DFT results

crystal, symmetry, method, remark, energy of formation [eV/atom]
Al4Nb3C6, R-3m, DFT-PBE, -, -0.32
AlB3N2P2, Pmm2, PBE+D3(BJ), -, -0.19
TaWC, P3m1, PET-OMAD-S (machine-learned potential), -, -0.38
SrNi3Ge2, P63/mmc, DFT-PBE, -, -0.45
Cr2MnFe, P4/mmm, DFT-PBE, doubtful, 0.11
In3GaP3Bi, Pmm2, DFT-PBE, doubtful: it includes the strain energy of another functional's geometry, -0.14
Ag3CuNi2Sn2, Pm, PET-OMat-S (machine-learned potential), -, 0.03
CdIn2SnSb4, Cm, PET-OMAD-S (machine-learned potential), -, -0.03